Ca4Te3O in Pm-3m / DFT (LDA) (remark: doubtful: it includes the strain energy of another functional's geometry) / alloy formation enthalpy from the Fm-3m parent compounds CaO and CaTe 435.1 meV/atom